When the Σ37 (610)[001] symmetric tilt grain boundary in bcc Mo is calculated with r2SCAN + Landauer transport (remark: this method missed its lab check), the specific resistance is 0.508 fΩ m², the mean electron reflection probability is 38.6 % and the Landauer conductance per area is 0.7590 ×10¹⁵ S/m².